Computed values

With LDA, we obtain for AsBi₃P₂ in Cm (remark: doubtful: the cell and its end members may not have kept one structure) an energy of mixing from AsP5 and AsBi5 in the Cm structure of 95.13 meV/atom.